Computed values

the LaIrSb(101̄0) surface (space group P6̄2m) (12.9 Å thin film) was studied in DFT (PBEsol), where its surface energy equals 1.00 J m-2.

the Tl₄InBr₅(110) surface (space group I4/m) (14.6 Å thin film) was studied in PET-MAD-S 1.6 (machine-learned potential), where its surface energy equals 0.12 J m-2.

the In₅P₂As₃(100) surface (space group I4̄m2) (8.5 Å thin film) was studied in PET-OMat-S+D3(BJ) (machine-learned potential), where its surface energy equals 0.70 J m-2.

the In₂Au₂Sn(010) surface (space group P2₁/m) (9.4 Å thin film) was studied in PET-OMAD-S (machine-learned potential), where its surface energy equals 0.69 J m-2.

The (001) surface of Ti4MoN4 (space group I4/m) (8.4 Å film) was studied in PET-OMat-S (machine-learned potential), where its surface energy equals 1.34 J m-2.

the HfTa₄Nb₅(101) surface (space group P4/mmm) (9.7 Å thin film) was studied in r2SCAN+D3(BJ)-ATM+SOC (remark: doubtful: it includes the strain energy of another functional's geometry), where its surface energy equals 2.68 J m-2.

the Mn₅Co₂(110) surface (space group C2/c) (7.9 Å thin film) was studied in MEAM (force field), where its surface energy equals 1.72 J m-2.

The (110) surface of HfS (hafnium monosulfide) (space group I4₁md) (3.6 Å thin film) was studied in r2SCAN meta-GGA, where its surface energy equals 1.68 J m-2.

Within DFT (PBEsol), the (100) surface of UPtGe (space group Imm2) (6.5 Å film) is found to have a surface energy of 1.70 J m-2.

Within r2SCAN meta-GGA, the Zr₄NiP(101) surface (space group P4/mcc) (6.1 Å thin film) is found to have a surface energy of 1.81 J m-2.

Within PBEsol+SOC, the (100) surface of MnZrS3 (space group P21/m) (13.9 Å film) is found to have a surface energy of 0.89 J m-2.

the Ni₃Fe(110) surface (space group P4/mmm) (5.2 Å thin film) was studied in PET-OMat-S (machine-learned potential), where its surface energy equals 2.44 J m-2.

The (11-20) surface of Y2PTe (space group R-3m) (4.1 Å film) was studied in PET-OMAD-S (machine-learned potential), where its surface energy equals 1.07 J m-2.

the In₅P₂Sb₃(010) surface (space group Immm) (8.7 Å thin film) was studied in DFT-LDA (remark: doubtful: it includes the strain energy of another functional's geometry), where its surface energy equals 0.51 J m-2.

Within DFT (PBEsol), the Sc₄Ag₂InAl(101̄0) surface (space group R3̄m) (7.0 Å thin film) is found to have a surface energy of 1.48 J m-2.

the Ta₄NbW(101) surface (space group P4/mmm) (9.3 Å thin film) was studied in r2SCAN+SOC, where its surface energy equals 2.99 J m-2.

the MnCo₂Ga₈(110) surface (space group Cmmm) (19.2 Å thin film) was studied in r2SCAN meta-GGA (remark: doubtful: it includes the strain energy of another functional's geometry), where its surface energy equals 1.26 J m-2.

the TiVRuSn(110) surface (space group F4̄3m) (6.7 Å thin film) was studied in r2SCAN+D3(BJ), where its surface energy equals 2.38 J m-2.

the Ag₄CuS₂(0001) surface (space group R3̄m) (14.2 Å thin film) was studied in BEEF-vdW, where its surface energy equals 0.19 J m-2.

Within DFT (PBEsol), the Cu₃In₂(0001) surface (space group P3̄m1) (10.8 Å thin film) is found to have a surface energy of 1.04 J m-2.

The (110) surface of La4SbSe2S (space group Imma) (15.2 Å film) was studied in r2SCAN meta-GGA, where its surface energy equals 0.53 J m-2.

Within HSE06 hybrid DFT, the (11-20) surface of Ti2GaC (space group R-3m) (9.1 Å film) (remark: doubtful: it includes the strain energy of another functional's geometry) is found to have a surface energy of 2.68 J m-2.

Within SevenNet-0 (machine-learned potential), the Cu₂Sb₃(101̄1) surface (space group R3̄c) (11.2 Å thin film) is found to have a surface energy of 0.31 J m-2.

Within r2SCAN meta-GGA, the La₄YCu₅(110) surface (space group P4/mmm) (7.5 Å thin film) (remark: doubtful: the cells may differ in a second way, such as a distortion that only some of them made, so their differences needn't come from the stated change) is found to have a surface energy of 0.92 J m-2.